{"compound": "tetragonal N5Ti4W", "space_group": "I4/m", "method": "r²SCAN", "bulk modulus B [GPa]": 313}
{"compound": "Ca4Bi2Se", "space_group": "Fd-3m", "system": "(310) surface", "method": "r²SCAN", "surface energy per unit area [J m-2]": 0.50}
{"compound": "Cs2GeCl4", "space_group": "P21212", "method": "r2SCAN+rVV10", "calculated band gap [eV]": 3.65}
{"compound": "trigonal Mg2N2Yb", "space_group": "P-3m1", "method": "HSE", "calculated band gap [eV]": 1.04}
{"compound": "monoclinic Dy12O41Si10Ti2", "space_group": "C2/m", "method": "r²SCAN", "remark": "4f moments left out", "net magnetization [Bohr magnetons per atom]": 0.00}
{"compound": "Mg5Sn3P6Te2", "space_group": "I-43m", "method": "HSE", "calculated band gap [eV]": 1.81}
{"compound": "Ni3In2Sb", "space_group": "P6/mmm", "system": "(0001) surface, slab: large", "method": "RPBE", "H adsorption energy (RPBE) [eV]": -0.48, "Cl adsorption energy (RPBE) [eV]": -0.60, "RPBE adsorption energy difference E_ads(H) − E_ads(Cl) [eV]": 0.12}
{"compound": "tetragonal AlKSi", "space_group": "P4/nmm", "method": "r²SCAN", "G-modulus [GPa]": 20, "modulus of elasticity [GPa]": 47}
{"compound": "orthorhombic Se19W10", "space_group": "Imm2", "method": "HSE", "calculated band gap [eV]": 1.40}
{"compound": "cubic Rb3TaTe4", "space_group": "I-43m", "method": "HSE", "calculated smallest direct gap [eV]": 2.01}
{"compound": "tetragonal AsLa5Se4", "space_group": "I4/mmm", "method": "r2SCAN+rVV10", "net magnetization [Bohr magnetons per atom]": 0.00}
{"compound": "Na3GaSiO5", "space_group": "Pna21", "method": "r²SCAN", "bulk modulus B [GPa]": 61}
{"compound": "HfV2O7", "space_group": "Pa-3", "method": "HSE", "calculated smallest direct gap [eV]": 4.17, "calculated fundamental gap including spin–orbit effects [eV]": 4.14}
{"compound": "monoclinic Au4Bi6C9Zr12", "space_group": "C2/m", "method": "r²SCAN", "net magnetization [Bohr magnetons per atom]": 0.00}
{"compound": "calcite-type BO3Sc", "method": "r²SCAN", "net magnetization [Bohr magnetons per atom]": 0.00}
{"compound": "Ge8AsTe", "space_group": "Cmc21", "method": "r2SCAN+D4", "average volume per atom [Å^3/atom]": 25.1}
{"compound": "LiBeAl3Si33C36", "space_group": "Cm", "method": "r²SCAN", "bulk modulus B [GPa]": 219}
{"compound": "rhombohedral Re4Ta2TiW3", "space_group": "R-3m", "method": "r²SCAN", "average volume per atom [Å^3/atom]": 15.7}
{"compound": "tetragonal AsSe2SiZr2", "space_group": "P-4m2", "method": "r²SCAN", "average volume per atom [Å^3/atom]": 19.2}
{"compound": "cubic Cu24Dy4LiNa3O32", "space_group": "Im-3", "method": "r2SCAN+U", "remark": "4f moments left out", "net magnetization [Bohr magnetons per atom]": 0.00}
{"compound": "monoclinic Au5CuIn (102) surface", "space_group": "P21/m", "method": "r²SCAN", "surface energy per unit area [J m-2]": 0.81}
{"compound": "orthorhombic AlO32RuSn2Zr12", "space_group": "Fmm2", "method": "HSE", "calculated band gap [eV]": 2.65}
{"compound": "Y2Tc3Ga", "space_group": "P63/mmc", "method": "r²SCAN", "bulk modulus B [GPa]": 150}
{"compound": "Ta2Co2AlSb", "space_group": "I-42d", "system": "(112) surface, no spin", "method": "r2SCAN+rVV10", "remark": "may be polar", "surface energy per unit area [J m-2]": 2.56}
{"compound": "orthorhombic Cu3PSe4 (120) surface", "space_group": "Pmn21", "method": "r²SCAN", "surface energy per unit area [J m-2]": 0.22}
{"compound": "orthorhombic Rh2Te2Y5 (100) surface", "space_group": "Cmce", "method": "RPBE", "H adsorption energy (RPBE) [eV]": -0.52, "adsorption energy of CH3 calculated with the RPBE functional [eV]": 0.52, "RPBE adsorption energy difference ΔE_H − ΔE_CH3 [eV]": -1.04}
{"compound": "tetragonal Cu2LiTi3", "space_group": "P4/nmm", "method": "r2SCAN+rVV10", "G-modulus [GPa]": 37, "modulus of elasticity [GPa]": 93}
{"compound": "monoclinic CoNi4Sc2Sn5Zr3 (40-3) surface", "space_group": "C2", "method": "r²SCAN", "surface energy per unit area [J m-2]": 1.61}
{"compound": "cubic NaO3Re (211) surface", "space_group": "Pm-3m", "method": "GGA-PBEsol", "work function φ [eV]": 4.34}
{"compound": "HgGaO2", "space_group": "C2/m", "method": "r2SCANh", "net magnetization [Bohr magnetons per atom]": 0.00}
{"compound": "orthorhombic AgSeY2", "space_group": "Cmcm", "method": "r²SCAN", "bulk modulus B [GPa]": 76}
{"compound": "orthorhombic AlCaLuO4", "space_group": "Pnma", "method": "HSE", "net magnetization [Bohr magnetons per atom]": 0.00}